According to MS0, GaPtTa (#194) has an electronic DOS in a window of about ±0.2 eV centered on the Fermi energy of 0.626 states/eV per atom.
According to PBEsol, C3NbTa2W (#160) has an electronic DOS in a window of about ±0.2 eV centered on the Fermi energy of 0.353 states/eV per atom, a G_VRH of 160.0 GPa, a Hill-averaged Young's modulus of 409.4 GPa, an elastic stiffness c11 of 535.8 GPa, an elastic stiffness c12 of 172.3 GPa and an elastic stiffness c13 of 211.1 GPa.
According to PBEsol, La4In3Ga (R-3m) has an electronic DOS in a window of about ±0.2 eV centered on the Fermi energy of 0.609 states/eV per atom, a G_VRH of 22.60 GPa, a Hill-averaged Young's modulus of 59.65 GPa, an elastic stiffness c11 of 97.03 GPa, an elastic stiffness c12 of 42.35 GPa and an elastic stiffness c13 of 26.15 GPa.
At the LDA level, Ti3Mo2 (R-3m) shows an electronic DOS in a window of about ±0.2 eV centered on the Fermi energy of 1.275 states/eV per atom.
According to LDA, ScNi5 (F-43m) (+1.6% biaxial strain in the (111) plane) has an electronic DOS in a window of about ±0.2 eV centered on the Fermi energy of 1.395 states/eV per atom, an elastic strain energy of 6.320 meV/atom and an average in-plane stress (tensile positive) of 5.322 GPa.
At the N12 level, CuHf2As3 (P-4m2) shows an electronic DOS in a window of about ±0.2 eV centered on the Fermi energy of 0.367 states/eV per atom.
According to rev-vdW-DF2, Al4FeNi3 (#123) (biaxially strained by -1.2% in the (100) plane) has an electronic DOS in a window of about ±0.2 eV centered on the Fermi energy of 0.608 states/eV per atom, an elastic strain energy of 2.449 meV/atom and an average in-plane stress (tensile positive) of -2.582 GPa.
At the PBEsol level, RbAgF5 (C2/m) shows an electronic DOS in a window of about ±0.2 eV centered on the Fermi energy of 0.073 states/eV per atom, a G_VRH of 11.39 GPa, a Hill-averaged Young's modulus of 28.49 GPa, a ν_VRH of 0.250, a longitudinal wave velocity of the polycrystalline aggregate of 2.870 km s⁻¹ and a polycrystalline transverse sound velocity of 1.656 km s⁻¹.
At the r²SCAN+SOC level, CdMg2 (#15) (at the lattice parameters of Mg2Rh) shows an electronic DOS in a window of about ±0.2 eV centered on the Fermi energy of 0.266 states/eV per atom.
According to PBEsol, Lu3Zr (#221) (at the lattice parameters of Sc3Zr) has an electronic DOS in a window of about ±0.2 eV centered on the Fermi energy of 1.043 states/eV per atom, a mean Fermi velocity ⟨vF⟩ of 3.413 10⁵ m/s, an intraband plasma frequency ωp (isotropic average) of 3.843 eV and a ρ0λ averaged over transport directions of 12.80 10⁻¹⁶ Ω m².
According to rVV10, 1T-zirconium(IV) telluride (ε_[1-100] = +1.5%, uniaxial) has an electronic DOS in a window of about ±0.2 eV centered on the Fermi energy of 0.310 states/eV per atom, a mean Fermi velocity ⟨vF⟩ of 4.017 10⁵ m/s, an elastic strain energy of 1.247 meV/atom and an applied uniaxial stress (σ > 0 for tension) of 0.889 GPa.
At the r²SCAN+SOC level, ZrTiCo2Cu2In2 (P-4m2) (+0.8% biaxial strain in the (110) plane) shows an electronic DOS in a window of about ±0.2 eV centered on the Fermi energy of 0.884 states/eV per atom, an elastic strain energy of 0.950 meV/atom and an average in-plane stress (tensile positive) of 1.344 GPa.